DFT results

ScTaRu2 (space group Fm-3m, No. 225), (110) facet, 11.1 Å thick film
functional: PBE
DOS at the Fermi level: 0.750 states/eV per atom

BiSbTe3, Bi_Sb[0] in a sheet, 20-atom supercell, referenced to the pure elements
functional: PBEsol
defect formation energy: -0.24 eV

LiGaS2 (space group Pmn2_1, No. 31), (100) facet, 13.3 Å thick film
functional: PBEsol
ionization energy: 6.05 eV

CoAl (space group C2/m, No. 12)
functional: PBE
electronic DOS in a window of about ±0.2 eV centered on the Fermi energy: 0.691 states/eV per atom
spin polarization around the Fermi energy: -24.45 %
maximum spin magnetic moment on a single atom: 0.547 Bohr magnetons

Lu2ScTaO7 (space group Ama2, No. 40)
functional: PBE
remark: doubtful: it includes the strain energy of another functional's geometry
ΔHf: -3.30 eV/atom

alpha-quartz SiO2, (0001) facet, 10.9 Å thick film
functional: PBEsol
theoretical band-gap energy: 3.76 eV
experiment: bulk SiO2 (α-quartz, P3121): band gap 8.9 eV

PdAg3 (space group Pnnm, No. 58), (100) facet, 10.0 Å thick film
functional: PBE
E_surf: 0.90 J/m2

TaNb5N6 (space group Pmm2, No. 25), Ta_Nb[0] (site 1 of 3), 24-atom supercell, referenced to the pure elements
functional: PBE
defect formation energy: 0.03 eV